{"compound": "CoTiN2", "space_group": "I-42d", "system": "(110) surface", "method": "r2SCAN", "E_surf [J m⁻²]": 1.78}